Computed values

Task: estimate the LDA result for LuH$_{2}$Br in R$\bar{3}$m.
Answer: mean electron mass 0.58 electron masses

Task: estimate the BLYP result for the FeIr$_{2}$Pt (100) surface in I$\bar{4}$m2 (5.7 Å film) (remark: doubtful: it includes the strain energy of another functional's geometry).
Answer: surface energy 2.00 J/m²

Task: estimate the PBEsol result for a (110) film of AgBSe$_{2}$ (about 8 Å thick (on the ordered crystal's own axes), with Te for the outermost Se).
Answer: mean distance to the nearest neighbour 2.180 Å, height between the outermost atoms 7.832 Å and distance from a replaced site to the nearest atom of the rest of the film 2.164 Å

Q: What does PET-OMat-S (machine-learned potential) give for the Y$_{3}$RhNi (010) surface in P2$_{1}$/m (7.9 Å film)?
A: The surface energy is 1.01 J/m².

Task: estimate the PBEsol result for ordered CaBiO$_{2}$I$_{0.25}$Br$_{0.75}$ in Cm.
Answer: volume 19.8 Å³ per atom

Q: What does HSE06 give for the Cs$_{2}$PtHgBr$_{6}$ (100) surface in I4/mmm (7.8 Å film)?
A: The computed smallest direct gap is 2.803 eV.

Task: estimate the PBEsol result for the CrFe$_{3}$Sb$_{4}$ (10$\bar{1}$0) surface in P$\bar{3}$m1 (6.8 Å film).
Answer: mean distance to the nearest neighbour 2.509 Å, distance between the film's outermost nuclei 5.610 Å and shortest distance between two atoms 2.369 Å

Task: estimate the HSE06 result for RhMoO$_{5}$ in Pmma.
Answer: net moment 0.06 μB per atom

Q: What does HSE06 give for Cd$_{3}$Zn$_{3}$TeS$_{3}$Se$_{2}$ in Cm?
A: The energy of formation is -0.78 eV per atom.

Q: What does PBEsol give for Hf$_{3}$Nb$_{2}$Mo$_{3}$C$_{4}$ in P3m1?
A: The density of states within about 0.4 eV of the Fermi level is 0.697 states/eV per atom.

Task: estimate the BEEF-vdW result for CaZrAsPO8 in Cm.
Answer: computed band gap 3.35 eV

Q: What does PBEsol give for the Ba$_{2}$CaUO$_{6}$ (010) surface in P2$_{1}$/c (6.1 Å film)?
A: The ionization potential is 4.62 eV.

Task: estimate the rev-vdW-DF2 result for a neutral S interstitial in Sb2STe2 in Cm (30-atom cell).
Answer: largest shift of a host atom 0.718 Å

Task: estimate the HSE06 result for Mn substituting for Zn (site 1 of 2) in MgCd3Zn2O6 in Cm (1 in 4) (remark: doubtful).
Answer: computed widest gap near the Fermi level 1.116 eV

Task: estimate the PBEsol result for the TaWN (100) surface in P4/nmm (7.7 Å film).
Answer: work function 4.09 eV

Task: estimate the r2SCAN+D3(BJ) result for ScSbSe2Te in Cm.
Answer: lattice constant a 19.79 Å, lattice constant b 3.998 Å, lattice constant c 7.005 Å, density 5.455 g/cm³, mean distance to the nearest neighbour 2.756 Å and β of the conventional cell 96.30 °